DFT results

Calculations on W2Ba4K2O11 in P1 with r2SCAN yield a volume of 17.4 Å^3/atom. With r2SCAN, we obtain for CoZrB4 in Cmmm a volume of 8.7 Å^3/atom. Calculations on Cs2NiAlO4 in I-4 with r2SCAN+U yield a site magnetic moment (max.) of 1.98 μB, a magnetisation μ_0M of 0.00 T and an energy gain of the FM state over the most stable alternative spin configuration of -6 meV per magnetic atom. With HSE06, we obtain for BeH2 in P3_221 a formation energy of -0.06 eV/atom. When BeH2 (phase not stated) is measured, the formation enthalpy is -4.6 kcal/mol (298.15 K). With r2SCAN, we obtain for GaInCuO4 in R3m a volume of 11.5 Å^3/atom. With r2SCAN+U, we obtain for CoNiBa2O6 in C2/m a magnetization M of 0.00 μB/atom. Calculations on MnMgK2F6 in P4/mmm with r2SCAN+U yield a mass density of 3.28 g/cm³ and an energy relative to competing phases of 10 meV atom⁻¹. Calculations on GaNa3TeO6 in C2 with r2SCAN yield a volume of 11.6 Å^3/atom.